Simulation summary

At the HSE06 level, breyite (monocalcium silicate) (#2) shows a calculated direct band gap of 6.60 eV.